First-principles data

WAlO4 [Cmmm] by SCAN+rVV10 (remark: doubtful: it includes the strain energy of another functional's geometry) => enthalpy of formation -2.73 eV per atom